PbSi₄C₄Sn (space group Cm) | WC | calculated band gap 0.00 eV
Ca₂CdPBi (space group Cmc2₁), -2.25% strain applied along the [100] axis | GAM | energy relative to the unstrained cell 2.989 meV/atom | uniaxial stress, positive in tension -1.366 GPa
Al₅PdY (space group P4/mmm) | PET-OMAD-S (machine-learned potential) | elastic constant C44 54.52 GPa | Poisson's ratio (Hill average) 0.251 | longitudinal speed of sound in a polycrystal 6.064 km/s | transverse speed of sound in a polycrystal 3.498 km/s | elastic Debye temperature 441.5 K
C40 CrSi2 (space group P6222), +0.75% biaxial strain in the (0001) plane | LC-ωPBE | calculated band gap 5.87 eV [experiment: unstrained CrSi2 (C40 hexagonal, P6222): band gap 0.35 eV (indirect)]
beta-MoGe₂, (100) in-plane biaxial strain of +2.4%, no out-of-plane cell relaxation | PET-OMat-S (machine-learned potential) | energy relative to the unstrained cell 18.15 meV/atom | mean in-plane stress, positive in tension 7.436 GPa
V₂TaTiO₆ (space group R3) | MACE-MPA-0 (machine-learned potential) (remark: without LO-TO splitting) | top optical phonon 565 cm⁻¹
C2H6N4Se2 (space group P21/c), at 1.5 GPa | DD-RSH-CAM | calculated band gap 2.89 eV
Ga₃InS₄ (space group R3m), pressurized to 8 GPa | PET-OMAD-S+D3(BJ) (machine-learned potential) | volume 18.7 Å³ per atom
AlB₄Sb₃As₂ (space group R3m) | r2SCAN meta-GGA | volume 18.2 Å³ per atom
MoCa₂SrN₄ (space group Pmn2₁) | r2SCAN meta-GGA (remark: doubtful) | mean electron mass 1.39 electron masses
Cu₂CaSe₂ (space group P-3m1) | SevenNet-0 (machine-learned potential) | bulk modulus 60 GPa
SnFe₈ (space group I4/mmm) | PET-OMat-S (machine-learned potential) | lowest optical phonon at the zone centre (negative if imaginary) -37.08 cm⁻¹
Li5PO (space group P4/mmm) | HSE06 hybrid DFT | calculated smallest direct gap 2.152 eV | hole mass (harmonic mean over directions) 0.370 m_e
Sc4AgNi2Hg (space group R-3m) | PET-OMat-S (machine-learned potential) (remark: without LO-TO splitting) | top optical phonon 223 cm⁻¹
Au₆PdCoMn (space group Cm) | DFT-LDA | net moment 0.68 μB per atom
hexagonal close-packed Ar, pressurized to 2 GPa | rVV10 | volume 28.0 Å³ per atom